Computed values

aluminum antimonide, Na at the Al position, charge state -2, free-carrier scattering neglected, defect concentration 1 × 10²⁰ cm⁻³ by PBEsol (partly with r2SCAN force constants) + T-matrix and Boltzmann transport (remark: the same calculation in r2SCAN missed its lab check on dopants that give free carriers; the defect's scattering is probably a little low; rough, as an atom is too loosely held to be harmonic) → mean phonon-defect scattering rate (0.5 THz) 1.2 ns⁻¹, mean phonon-defect scattering rate (1 THz) 51 ns⁻¹, mean phonon-defect scattering rate (1.5 THz) 110 ns⁻¹, mean phonon-defect scattering rate (2 THz) 77 ns⁻¹, mean phonon-defect scattering rate (3 THz) 83 ns⁻¹